## ordered Sr0.5Ca0.5 in R-3m
DFT (r2SCAN) results
ab-plane electron-phonon resistivity at 300 K: 14.70 micro-ohm cm
ρph(300 K) along c: 14.54 micro-ohm cm
dimensionless electron–phonon coupling λel-ph: 0.190
electron MFP at 300 K: 11.24 nm